Compound, System, Theory, Remark, Peak cross-section of the O K-edge absorption (1st of 4 peaks) [Mb], Peak cross-section of the O K-edge absorption (2nd of 4 peaks) [Mb], Peak cross-section of the O K-edge absorption (3rd of 4 peaks) [Mb], Peak cross-section of the O K-edge absorption (4th of 4 peaks) [Mb]
amorphous InGaZnO4 (cooled at 270 K/ps), "O atom (neighbours Zn at 1.96 Å (which has 4 O), Zn at 1.98 Å (4 O), In at 2.05 Å (4 O); 2.93 Å from the defect) at an O vacancy (charge +2; the missing O was bonded to 1 In and 2 Zn; nearest metals Zn at 1.9 Å, Zn at 2.3 Å, In at 2.4 Å, Zn at 3.3 Å and In at 3.3 Å), 1 eV broadening, energy scale calibrated to ZnO's measured peak", r2SCAN with half a core hole, not checked against measurements; a learned potential made the glass, 0.88, 0.79, 0.65, 0.59